Simulation summary

r²SCAN predicts that a neutral Hf vacancy defect (VHf) (site 1 of 3) in Hf5ZrN5 (C2/m, No. 12) (44-atom cell) has an electronic DOS in a window of about ±0.4 eV centered on the Fermi energy of 0.307 states/eV per atom.